We ran DFT (r2SCAN) on Ge at the Rh/SiO2 coincidence phase boundary, (111) plane of Rh against the O-terminated (0001) plane of α-quartz SiO2 (areal solute density 1/0.81 nm⁻², commensurate 13:4 surface cells, θ = 13.9°, ε(SiO2) = -1.5%, -1.5%) (remark: not checked against measurements; an idealized interface, with no sites tried inside the SiO2; may depend strongly on the coverage) and found that its E_seg at the most favorable segregation site, relative to a substitutional site in bulk Rh (negative if bound) is -0.90 eV. We ran DFT (PBEsol) on Pd at the Rh/α-Al2O3 coincidence phase boundary, (111) plane of Rh against the Al-terminated (0001) plane of α-Al2O3 (areal solute density 1/0.75 nm⁻², commensurate 3:1 surface cells, θ = 30°, ε(Al2O3) = -2.2%, -2.2%) (remark: not checked against measurements; an idealized interface, with no sites tried inside the Al2O3; the cell's two interfaces act on each other across the thin layer) and found that its E_seg at the most favorable segregation site, relative to a substitutional site in bulk Rh (negative if bound) is -0.20 eV. We ran DFT (r2SCAN) on Nb at the Σ3 (112)[1-10] symmetric tilt grain boundary in fcc Rh (substituting on the most compressed Rh site, one solute atom per 0.71 nm²) (remark: this method missed its lab check) and found that its impurity segregation energy with respect to the substitutional position in bulk Rh (negative = attractive) is 0.11 eV. We ran DFT (r2SCAN) on Nb at the coincidence interface of Rh(111) with Ta-terminated WC-type TaN(0001) (substituting on the most open Rh site, one solute atom per 1.00 nm², matched at 16:13 surface cells, rotated by 13.9°, TaN strained by 1.5% and 1.5%) (remark: not checked against measurements; an idealized interface, with no sites tried inside the TaN) and found that its impurity segregation energy with respect to the substitutional position in bulk Rh (negative = attractive) is 1.33 eV.